First-principles data

Q: What does PBEsol give for the (01-18) surface of Sc3WRe5 (R-3m)?
A: The specific surface energy is 2.94 J/m².

Q: What does the study of adsorption in HSE06 (starting from r2SCAN's structures) give for the (01-12) facet of Sc5Ti3N8 (R-3m, #166) (remark: on one of two sides that nearly tie)?
A: The ΔE_O* (HSE06) is 0.19 eV.

Task: estimate the r2SCAN result for RhSn4 (P3121, #152).
Answer: density 8.23 g/cm^3, E_hull (compound itself excluded from the hull) 25 meV per atom, E_coh 3.92 eV/atom and total density of states (TDOS) at E_F 0.35 per eV per atom

Task: estimate the r2SCAN result for Sc5InN5 (P4/mmm, #123).
Answer: formation enthalpy -1.86 eV/atom

Task: estimate the RPBE result for the (111) surface of TcIr3 (Pm-3m).
Answer: energy of hydrogen adsorption with the revised Perdew–Burke–Ernzerhof (RPBE) functional -0.31 eV, RPBE E_ad(OH) 0.10 eV and E_ads(H) − E_ads(OH) (RPBE) -0.41 eV

Q: What does DD-RSH-CAM with spin-orbit coupling give for CsNbOF4 (C2, #5)?
A: The calculated lowest direct band-to-band transition energy minus band gap in DD-RSH-CAM is 0.04 eV.

Task: estimate the HSE06 result for AcAgO2 (R-3m, #166).
Answer: electron complexity factor (HSE06) 1, HSE06 conduction-band effective mass in the light-mass direction 0.55 m₀, effective mass m* of electrons along the axis of largest mass from the HSE06 hybrid functional 0.69 m₀, assured HSE06 conduction-band complexity factor 1, assured HSE06 electron DOS effective mass 0.62 m₀ and min[E_CB2(k) − E_CB1(k)] for k near the CBM (HSE06, up to 5 eV) 3.55 eV

Task: estimate the r2SCAN+rVV10 result for the (112) surface of Ba4GeTe2 (I-42d) (remark: may be polar).
Answer: specific surface energy 0.63 J/m²

Task: estimate the r2SCAN result for ordered In0.125Al0.875N (Cm, #8).
Answer: compression modulus 199 GPa

Q: What does r2SCAN+U, scaled to measurement give for forsterite (Mg2SiO4) (Pnma)?
A: The Mn²⁺ emission energy (r2SCAN+U) is 1.92 eV.

Task: estimate the r2SCAN+rVV10 result for HgSnAs2 (P-4m2, #115) (face: (0 0 1)).
Answer: relative area of the {001} form in the equilibrium morphology 42 %

Q: What does r2SCAN+rVV10 give for Ba2TaAs3 (C2/c, #15)?
A: The formation enthalpy is -1.09 eV/atom.